[DFT-PBEsol] Hf2ZnC [P63/mmc], (10-10) surface, 14.0 Å film: D(E) averaged from about 0.2 eV below to about 0.2 eV above E_F = 0.636 states/eV per atom
[DFT-r2SCAN] Mg2Au2Ag(101) slab [P4/mbm, No. 127], film thickness 11.9 Å: D(E) averaged from about 0.2 eV below to about 0.2 eV above E_F = 0.318 states/eV per atom
[DFT-r2SCAN] Y2ZnIn(110) slab [P4/mmm, No. 123], film thickness 7.6 Å: D(E) averaged from about 0.2 eV below to about 0.2 eV above E_F = 0.784 states/eV per atom
[DFT-HSE06] BaCaPt(100) slab [P4/nmm, No. 129], film thickness 7.1 Å: D(E) averaged from about 0.2 eV below to about 0.2 eV above E_F = 0.219 states/eV per atom
[HISS] SrYZn2Ga2(11-20) slab [P-3m1, No. 164], film thickness 6.7 Å: D(E) averaged from about 0.2 eV below to about 0.2 eV above E_F = 0.601 states/eV per atom
[DFT-r2SCAN] Pd8Au2Te(110) slab [C2/m, No. 12], film thickness 7.8 Å: D(E) averaged from about 0.2 eV below to about 0.2 eV above E_F = 0.811 states/eV per atom
[DFT-PBEsol] CaPtGa [P-6m2, No. 187]: D(E) averaged from about 0.2 eV below to about 0.2 eV above E_F = 0.575 states/eV per atom, avg. Fermi velocity v_F = 6.201 10⁵ m/s, G_H = 22.87 GPa, Young's modulus E in the Hill approximation = 62.10 GPa, stiffness matrix element C11 = 149.6 GPa, stiffness matrix element C12 = 116.9 GPa
[r²SCAN+D3(BJ)-ATM] PtCu2Al(010) slab [C2/m, No. 12], film thickness 8.3 Å (remark: doubtful): D(E) averaged from about 0.2 eV below to about 0.2 eV above E_F = 0.365 states/eV per atom